Simulation summary

clean α-Al2O3(0001) surface, surface Al atom (bonded to 5 O; 0.6 Å below the adsorbate-free surface's top heavy atom) beside reacted ZnMe2 (split into CH3Zn (on O) and CH3 (on Al)), coverage 0.73 per nm² by r2SCAN+rVV10 (remark: other products may be lower) => shortest Al–O bond length 1.72 Å, maximum Al–O bond length 2.21 Å